Q: What does transition-state theory on HSE06-D3(BJ)//r2SCAN+rVV10 give for the reaction HfCp(NMe2)3 → Hf(C5H5)(NMe2)2* + NMe2* (opening one of the surface's Si-O bonds; HfCp(NMe2)3 = (cyclopentadienyl)tris(dimethylamido)hafnium) on α-cristobalite SiO2(101) with 4.9 Si-H per nm² (1.63 nm² cell, gas at 10 Pa) (remark: r2SCAN+rVV10 missed its lab check on sticking probabilities; a lower path may exist; with estimated vibrations)?
A: The lg(r_net / s⁻¹) per site, competing pathways excluded, T = 150 °C is -31.3, the lg(r_net / s⁻¹) per site, competing pathways excluded, T = 250 °C is -26.2, the lg(r_net / s⁻¹) per site, competing pathways excluded, T = 350 °C is -22.7 and the lg(r_net / s⁻¹) per site, competing pathways excluded, T = 450 °C is -20.2.

Task: estimate the r2SCAN+rVV10 result for the reaction C6H6N* + H2O → aniline + OH* at a full inhibitor layer of aniline (bound by aniline → C6H6N* + ½ H2; 2.7 per nm²) on clean W(110) (surface cell area 1.48 nm²) (remark: this method missed its lab check on layers' densities and losses).
Answer: ΔE‡ (from the adsorbed state) 0.43 eV, apparent activation energy relative to the separated reactants 0.01 eV, ΔE_rxn (separated reactants → adsorbed products) -0.98 eV, ΔE, separated reactants → separated products 1.65 eV and desorption energy of the gaseous by-product 2.63 eV